According to HSE, the Mg-Mg pair (MgB–MgB) in hexagonal BN (at the measured lattice, charge -1, spin 1/2, about C1 symmetry, nucleus: N with 2 B at 1.40 Å and 1 Mg at 1.94 Å, 2.73 Å from the atom with the most spin) (remark: this charge is never the stable one) has an a_iso(¹⁴N) of 13.7 MHz, an axial part b of the ¹⁴N hyperfine interaction (A∥ = a_iso + 2b) of 2.90 MHz, a ¹⁴N nuclear quadrupole coupling constant of -2.47 MHz, an asymmetry parameter η of 0.39, an integrated spin magnetization in the atom's Voronoi volume of 0.051 electrons and a s-projected spin magnetization within the atom's PAW sphere of 0.005 electrons. At the r²SCAN on HSE06 geometries level, Tc on Ga's site in wurtzite GaN (charge +2, spin 1, about C3v symmetry, nucleus: N with 1 Tc at 1.92 Å and 3 Ga at 2.03 Å, 1.92 Å from the atom with the most spin) (remark: in a test radical the isotropic part was over 25% off the all-electron value) shows an a_iso(¹⁴N) of 1.94 MHz and an axial part b of the ¹⁴N hyperfine interaction (A∥ = a_iso + 2b) of -1.61 MHz. According to r²SCAN on HSE06 geometries, Y on Al's site next to interstitial N in wurtzite AlN in P63mc (charge +2, spin 1/2, about C1 symmetry, nucleus: N with 1 N at 1.19 Å, 1 Al at 1.88 Å and 1 Y at 2.35 Å, part of the defect and with the most spin) (remark: in a test radical the isotropic part was over 25% off the all-electron value) has an a_iso(¹⁴N) of 27.1 MHz and an axial part b of the ¹⁴N hyperfine interaction (A∥ = a_iso + 2b) of 29.7 MHz. According to DD-PBE0 on HSE06 geometries, a Sc dopant on a Si site (ScSi) in β-Si3N4 in P63/m (charge 0, spin 1/2, about Cs symmetry, nucleus: N with 2 Si at 1.74 Å and 1 Sc at 2.06 Å, with the most spin) has an a_iso(¹⁴N) of 21.6 MHz, an axial part b of the ¹⁴N hyperfine interaction (A∥ = a_iso + 2b) of 33.6 MHz, a ¹⁴N nuclear quadrupole coupling constant of 4.64 MHz and an integrated spin magnetization in the atom's Voronoi volume of 0.685 electrons.